Simulation summary

diamond cubic Si (Fd-3m), Bi on Si's site next to Zn on Si's site, charge 0, spin 1/2, about Cs symmetry, nucleus: Si with 3 Si at 2.33 to 2.34 Å and 1 Zn at 2.44 Å, with the most spin; DD-PBE0 on HSE06 geometries (remark: probably depends on the cell's size; the isotropic part lacks core polarization); Si-29 contact hyperfine constant: -52.7 MHz; ²⁹Si dipolar hyperfine coupling T (A∥ = a_iso + 2T): -25.9 MHz